Simulation summary

Compound, Symmetry, Method, Result, expt.
AgRh₂Sr₅, I4/mcm, r2SCAN, plasma frequency 2.18 eV; Fermi velocity vF (rms) 2.89 ×10⁵ m/s; electrical resistivity times electron MFP 32.0 ×10⁻¹⁶ Ω m²; minimum unscreened plasma frequency 2.11 eV; largest intraband plasma frequency 2.33 eV; ρ × λ (best axis) 27.4 ×10⁻¹⁶ Ω m², -
CoBa₂O₄, P2₁/c, r2SCAN+U, density-of-states mass of conduction electrons 9.0 m0; conduction-band effective DOS at 300 K 6.8e+20 per cm³; energy separation to the next conduction band of the same spin 0.00 eV; hole effective mass 9.5 m0; mh* (DOS) 8.6 m0; effective valence band density of states (300 K) 6.4e+20 per cm³, -
BaO₂, C2/c, r2SCAN, compression modulus 67 GPa, BaO2 (I4/mmm): bulk modulus 105 GPa
Ir₅MoZr₆, Cmmm, r2SCAN, interband contribution to ε2 at 0.5 eV 65; interband contribution to ε2 at 0.75 eV 41; interband contribution to ε2 at 1 eV 30; interband contribution to ε2 at 1.25 eV 24; interband contribution to ε2 at 1.5 eV 23; interband contribution to ε2 at 2 eV 22, -